Calculated properties

Task: estimate the r2SCAN+rVV10 and r2SCAN result for C4H8ClLiO2 (space group P2_12_12_1, no. 19).
Answer: electron polaron mass 3.5 m_e

Q: What does r2SCAN+rVV10 and r2SCAN give for Zn(HSeO3)2·2H2O (space group P2_1/c, no. 14)?
A: The electron polaron mass is 7.9 m_e.

Q: What does DFT-r2SCAN give for Ba3MgTaNbO9 (space group P3m1, no. 156)?
A: The electron polaron mass is 2.0 m_e.

Task: estimate the DFT-r2SCAN result for BaTm2ZnO5 (space group Pnma, no. 62).
Answer: electron polaron mass 1.4 m_e

Q: What does DFT-r2SCAN give for Mg2InNbO6 (space group R3, no. 146)?
A: The electron polaron mass is 2.9 m_e and the hole polaron mass is 6.3 m_e.

Q: What does r2SCAN+rVV10 and r2SCAN give for BaLaAuSeS2 (space group Cmcm, no. 63)?
A: The electron polaron mass is 1.5 m_e.

Q: What does DFT-r2SCAN give for DyNiBi (space group F-43m, no. 216)?
A: The electron polaron mass is 0.64 m_e.

Q: What does DFT-r2SCAN give for Li3SbS3 (space group Pna2_1, no. 33)?
A: The electron polaron mass is 1.0 m_e and the hole polaron mass is 3.1 m_e.

Q: What does r2SCAN+rVV10 and r2SCAN give for SiTe2 (space group I-42d, no. 122)?
A: The electron polaron mass is 0.50 m_e.

Task: estimate the r2SCAN+rVV10 and r2SCAN result for SiSe2 (space group P21/c).
Answer: electron polaron mass 1.6 m_e, hole Frohlich coupling 1.38, hole polaron binding 64 meV and hole polaron mass 5.6 m_e

Task: estimate the r2SCAN+rVV10 and r2SCAN result for orthorhombic Tl3PbBr5.
Answer: electron polaron mass 1.4 m_e

Q: What does DFT-r2SCAN give for Al(IO3)3 (space group P63)?
A: The electron polaron mass is 1.3 m_e.

Q: What does DFT-r2SCAN give for Ca3InN3 (space group Cmcm)?
A: The electron polaron mass is 0.29 m_e and the hole polaron mass is 0.93 m_e.

Q: What does DFT-r2SCAN give for Ba2SrHf2O7 (space group I4/mmm, no. 139)?
A: The electron polaron mass is 2.9 m_e.

Task: estimate the DFT-r2SCAN result for TaAsO4 (space group P-1, no. 2).
Answer: electron polaron mass 3.6 m_e and hole polaron mass 6.6 m_e

Task: estimate the DFT-r2SCAN result for Bi4V2O11 (space group Cm).
Answer: electron polaron mass 14 m_e

Task: estimate the r2SCAN+rVV10 and r2SCAN result for Au2In2Se3S (space group C2).
Answer: electron polaron mass 0.55 m_e

Task: estimate the DFT-r2SCAN result for Ruddlesden-Popper Ba2ZrO4 (space group I4/mmm).
Answer: electron polaron mass 1.4 m_e and hole polaron mass 7.2 m_e

Q: What does DFT-r2SCAN give for SrZrSi3O9 (space group P-6c2)?
A: The electron polaron mass is 2.0 m_e.

Task: estimate the DFT-r2SCAN result for AgCuSc2O4 (space group P-6m2, no. 187).
Answer: electron polaron mass 1.5 m_e

Q: What does DFT-r2SCAN give for monoclinic AlNbO4 (space group C2/m, no. 12)?
A: The electron polaron mass is 4.5 m_e.

Q: What does DFT-r2SCAN give for TaMnCoAl (space group F-43m, no. 216)?
A: The electron polaron mass is 1.5 m_e.

Q: What does r2SCAN+rVV10 and r2SCAN give for Bi2WO4(TeO3)2 (space group C2/c, no. 15)?
A: The electron polaron mass is 2.4 m_e.

Task: estimate the r2SCAN+rVV10 and r2SCAN result for K2ZnTe2 (space group Ibam).
Answer: electron polaron mass 1.5 m_e and hole polaron mass 2.9 m_e

Q: What does DFT-r2SCAN give for Cu2P7 (space group C2/m)?
A: The electron polaron mass is 0.87 m_e.

Task: estimate the DFT-r2SCAN result for LaAsO3 (space group P2_1/c, no. 14).
Answer: electron polaron mass 4.1 m_e

Q: What does DFT-r2SCAN give for SrWON2 (space group Pca2_1, no. 29)?
A: The electron polaron mass is 1.3 m_e.

Task: estimate the DFT-r2SCAN result for V2WO8 (space group Cm).
Answer: electron polaron mass 4.5 m_e

Task: estimate the DFT-r2SCAN result for Na2Mg2FeH8 (space group Pbam, no. 55).
Answer: electron polaron mass 2.6 m_e

Task: estimate the DFT-r2SCAN result for LiSmO2 (space group P2_1/c, no. 14).
Answer: electron polaron mass 4.6 m_e

Q: What does DFT-r2SCAN give for AlVO4 (space group P2/c, no. 13)?
A: The electron polaron mass is 5.8 m_e and the hole polaron mass is 2.1 m_e.

Task: estimate the DFT-r2SCAN result for MgAs4 (space group P4_12_12, no. 92).
Answer: electron polaron mass 1.5 m_e